DFT results

TaBaSe3 (space group P6_3/mmc) was studied in r2SCAN+rVV10, where its particle elongation (Gibbs–Wulff construction) equals 1.82, its flatness of the equilibrium crystal habit equals 1, its area-averaged γ of the equilibrium crystal shape (ECS) equals 0.46 J/m^2, its E_f of a 5 nm nanoparticle equals -1.433 eV/atom and its sphericity of the equilibrium crystal shape equals 0.89.
Within r2SCAN meta-GGA, RuBaB (space group P4/nmm) is found to have a ΔH_f of -0.31 eV/atom.